DFT results

When VH2 (vanadium dihydride) [I4/mmm] is calculated with r2SCAN+rVV10, the ρ is 4.48 g/cc, the decomposition energy (negative if stable) is -125 meV atom⁻¹, the cohesive energy is 3.50 eV atom⁻¹ and the D(EF) is 0.41 per eV per atom. As measured, VH2 (Fm-3m) has a density of 4.51 g/cm³ and a cohesive energy of 3.42 eV per atom.